At the DFT-r2SCAN level, interstitial Cl in amorphous In-Ga-Zn oxide (In:Ga:Zn = 1:1:2) (at a site where it rests at charge -1 as a chloride ion, with Cl bonded to Zn at 2.42 Å, Zn at 2.57 Å, Zn at 2.78 Å, In at 2.90 Å, Fermi level at the conduction band minimum, against ½Cl2) (remark: a learned potential made the glass; not checked against measurements; one site in one model) shows a defect formation energy E^f[X^q] for q = -1 of -0.45 eV.

At the r2SCAN+rVV10//rev-vdW-DF2 level, O adatom on Mo(110) precovered with 16.9 Si atoms per nm² (lateral cell area: 1.12 nm²) (remark: the same calculation in rev-vdW-DF2 missed its lab check on clean surfaces; the surface itself rearranges; the layer rearranges into a higher form than its reference, and a lower one may exist) shows a reaction energy of formation from gaseous H₂O and gaseous H₂ of -0.98 eV and an E_ads − E_ads(clean surface), positive if weaker of 0.94 eV.

According to DFT-r2SCAN, interstitial O in a-InGaZnO₄ at a reduced density of 4.75 g/cm³ (at a site where it rests at charge 0 as a peroxide ion, with O bonded to Ga at 1.84 Å, and O bonded to Zn at 1.90 Å, In at 2.18 Å, Fermi level at the conduction band minimum, against ½O2) (remark: a learned potential made the glass; not checked against measurements, and a related check on crystals missed; a single hole may be bound too weakly; one site in one model) has a defect formation energy E^f[X^q] for q = -1 of -0.03 eV.

At the optB88-vdW//rev-vdW-DF2 level, Ir(C₂H₄)₂ on Ir(211) (remark: the same calculation in rev-vdW-DF2 missed its lab check) shows a reaction energy of formation from solid iridium, gaseous CH₄ and gaseous H₂ of 1.94 eV.

According to DD-PBE0, fluorine substituting for oxygen in amorphous indium gallium zinc oxide (In:Ga:Zn = 3:2:1) (in place of an O atom that had three In neighbors at 2.08, 2.13 and 2.27 Å, Fermi level at the bottom of the conduction band, with 1/2 F₂ and 1/2 O₂ as references) (remark: a learned potential made the glass; not checked against measurements; one site in one model) has a defect formation energy E^f[X^q] for q = +1 of -0.97 eV and a defect formation energy E^f[X^q] for q = -1 of -0.77 eV.

At the optB88-vdW//rev-vdW-DF2 level, ring fragment cyclo[CH(SiH)CHCHCHCH] adsorbed on the Si-terminated Mo₃Si(110) facet (remark: the same calculation in rev-vdW-DF2 missed its lab check; some starts fell apart, so it may be short-lived) shows a formation energy referenced to gas-phase SiH₄, CH₄ and H₂ of 4.77 eV.

At the optB88-vdW//rev-vdW-DF2 level, CH₂NH₂ adsorbate on IrSi(011) with Si termination, indexed with axes b < a < c (remark: the same calculation in rev-vdW-DF2 missed its lab check) shows a formation energy referenced to gas-phase CH₄, NH₃ and H₂ of 0.30 eV.

At the r2SCAN+rVV10//rev-vdW-DF2 level, W(C2H4) adsorbed on W(110) (remark: the same calculation in rev-vdW-DF2 missed its lab check) shows a reaction energy of formation from solid tungsten, gaseous CH₄ and gaseous H₂ of 1.93 eV.